Simulation summary

formula & system & method & result \\
\hline
[Ce(H₂PO₄)(H₂O)₇]2+ cation in aqueous media & square antiprismatic, doublet, ligand bound by 1 phosphoryl O, protonated at phosphoryl O ×2; ligand, in any protonation state: phosphate & B3LYP-D4/C-PCM with no outer waters & length of the O–H bond to the most positive H atom 0.972 Å; zero-point vibrational energy (ZPVE) 539.9 kJ mol⁻¹; ligancy of Ce 8 \\
[Pt(C₂H₇NO)(H₂O)₂]2+ cation in aqueous media & square planar, singlet, ligand bound by 1 alcohol OH and 1 amine N, protonated at coordinated alcohol O; ligand, in any protonation state: ethanolamine & B3LYP-D4/C-PCM with no outer waters & length of the O–H bond to the most positive H atom 0.976 Å; zero-point vibrational energy (ZPVE) 407.2 kJ mol⁻¹; ligancy of Pt 4 \\